formula  symmetry  case  lab value  theory  remark  result
KCdGeO3F  P-6m2  on the lattice of KSrGeO3F  -  DFT-PBEsol  -  m_e* 0.26 m_0
Li6PO5I  F-43m  +1% biaxial strain in the (001) plane  -  DFT (LDA)  doubtful  harmonic mean of the directional hole effective masses 2.973 m_0
V2Mo2O7  C2/m  -  -  DFT-PBEsol  -  average volume per atom 12 Å^3/atom
HfTiO4  P-4m2  -  -  DFT-r2SCAN  -  calculated E_g^dir 2.850 eV
W7Ni  Im-3m  -  -  EAM (force field)  without LO-TO splitting  maximum zone-center phonon frequency (no LO-TO splitting) 245 1/cm
ZrVO4  P2/c  spins alternating (001) planes  -  DFT-r2SCAN  -  average volume per atom 10 Å^3/atom
PdF2-type nickelous fluoride  Pa-3  spins up-up-down-down  NiF2 (P42/mnm): band gap = 9.0 eV  WC  -  calculated E_g^dir 1.301 eV
AlIn5P6  P31m  -  -  DFT-PBEsol  -  transverse elastic wave velocity in the polycrystal 2.749 km/s; θ_D from elastic constants 314.6 K
Fe3Co  Immm  +4.5% biaxial strain in the (010) plane  -  DFT-r2SCAN  -  D(E) averaged from about 0.2 eV below to about 0.2 eV above E_F 0.377 states/eV per atom; Fermi-surface average of v_F 5.580 10⁵ m/s; spin polarisation near the Fermi level -28.73 %; maximum atom-resolved spin moment 2.968 μ_B; average in-plane stress (tensile positive) 12.06 GPa
HfTiPd2Ge4  P4mm  -  -  DFT-PBEsol  -  average volume per atom 16 Å^3/atom
Mo4Cr3WMn4Ga4  P-43m  -  -  DFT-PBEsol  -  calculated E_g 0.0 eV
HfNb3In2  P1  -1% biaxial strain in the (001) plane  -  DFT-HSE06  -  D(E) averaged from about 0.4 eV below to about 0.4 eV above E_F 0.531 states/eV per atom; E_strain 2.858 meV per atom; average in-plane stress (tensile positive) -2.289 GPa
Pb4SnSTe2Se2  C2/m  -  -  AM05  doubtful: it includes the strain energy of another functional's geometry  ΔH_f -0.5 eV atom⁻¹
digallium pentatelluride  I4/m  +2.25% shear strain between [001] and [100]  -  DFT-r2SCAN  doubtful  m_e* 0.21 m_0
CaCrRh2  P4/mmm  at 3 GPa  -  DFT-r2SCAN  -  average volume per atom 16 Å^3/atom
TaZr3Co4  Pmmm  -  -  DFT (LDA)  doubtful: it includes the strain energy of another functional's geometry  ΔH_f -0.3 eV atom⁻¹